Q: What does PBEsol give for graphite (C) in P63/mmc (+1% biaxial strain in the (0001) plane)?
A: The calculated band gap is 0.00 eV.
Measurements on unstrained C (graphite, P63/mmc) find a band gap of 0.0 eV (0 K).

Q: What does PBEsol give for monoclinic TaVO5 in Pm, monoclinic (at 6 GPa)?
A: The calculated band gap is 0.91 eV.